{"formula": "Sr4Ir2O9", "sg": "P-3m1", "xc": "v2-sregTM", "net magnetic moment μ [μ_B/atom]": 0.27}
{"formula": "UCu2Ge2", "sg": "I4/mmm", "case": "(100) surface plane, 7.9 Å film", "xc": "optB86b-vdW", "net magnetic moment μ [μ_B/atom]": 0.32}
{"formula": "iron vanadate-IV", "case": "(001) surface plane, 4.8 Å film", "xc": "PBEsol", "remark": "not the ground state", "net magnetic moment μ [μ_B/atom]": 0.83}
{"formula": "MnAsSe", "sg": "P2_1/c", "xc": "HISS", "net magnetic moment μ [μ_B/atom]": 0.66}